First-principles data

crystal; symmetry; case; functional; result
trigonal Sc10Ge3Te3; P31m; substitutional aluminum on the germanium site (AlGe), 1 out of 9; DFT (r2SCAN); "lattice parameter a 8.223 Å; c-axis lattice parameter 5.837 Å; average of the 11 shortest interatomic distances from the doping site 3.042 Å; change in average atomic volume 0.428 %"
4H-stannic sulfide; -; tin-site erbium, 1 of 8 replaced; rVV10; "lattice parameter a 3.780 Å; c-axis lattice parameter 11.43 Å; average of the 6 shortest interatomic distances from the doping site 2.705 Å; change in average atomic volume -0.438 %"
VCr3; P4/mmm; Mo substituting for V, 1 in 8; DFT (r2SCAN); "lattice parameter a 4.058 Å; c-axis lattice parameter 2.869 Å; average of the 8 shortest interatomic distances from the doping site 2.504 Å; change in average atomic volume 0.874 %"
trigonal HfSn3SSe7; P3m1; substitutional antimony on the selenium site (SbSe) (site 4 of 7), 1 out of 21; r²SCAN+D3(BJ); "lattice parameter a 3.784 Å; c-axis lattice parameter 24.95 Å; average of the 3 shortest interatomic distances from the doping site 2.912 Å; change in average atomic volume 0.840 %"
monoclinic ordered CdS0.2Te0.8; Cm; -; DFT (r2SCAN); "lattice parameter a 15.06 Å; length of lattice vector b 4.547 Å; c-axis lattice parameter 11.12 Å"
Pt2AuZn7; P3m1; Co substituting for Pt (8-fold site), 1 in 6; DFT (r2SCAN); "lattice parameter a 4.265 Å; c-axis lattice parameter 10.18 Å; average of the 8 shortest interatomic distances from the doping site 2.446 Å; change in average atomic volume -1.324 %"
rhombohedral Hf2CS; R3m; substitutional nitrogen on the sulfur site (NS), 11.1% N doping; DFT (r2SCAN); "lattice parameter a 3.349 Å; c-axis lattice parameter 18.03 Å; average of the 6 shortest interatomic distances from the doping site 2.526 Å; change in average atomic volume -1.708 %"
cubic Li2MgIn; Fm-3m; substitutional copper on the lithium site (CuLi), 1 out of 16; DFT (r2SCAN); "lattice parameter a 6.636 Å; average of the 8 shortest interatomic distances from the doping site 2.806 Å; change in average atomic volume -1.691 %"